Compound	Space group	Theory	Minimum optical phonon frequency ω_min at the Γ point (imaginary modes negative) [1/cm]
LaYGeI2	R3m	PBE+D3(BJ)	56.40
GeIn2Te4	R-3m	LDA	-35.88
CoCu2	Fm-3m	MACE-MPA-0 (machine-learned potential)	152.2
TiRu2	I4_1/amd	PET-MAD-S 1.6 (machine-learned potential)	58.82
AuCuSn2	Pnnm	GGA-PBEsol	29.21
HfTaNbC3	P3m1	MACE-MPA-0 (machine-learned potential)	104.7
TaRu2Al	P4/mmm	PET-OMAD-S (machine-learned potential)	144.0
TiNbCu2	P2/m	SevenNet-l3i5 (machine-learned potential)	53.69
FeCoPt2	Pmmm	EAM (force field)	70.33
HfTiN	Pmn2_1	PET-OMat-S (machine-learned potential)	71.41
ordered Mg0.6Zn0.4O	C2/m	rigid-ion Morse (force field)	147.4
CoNiB2	Amm2	SevenNet-l3i5 (machine-learned potential)	176.3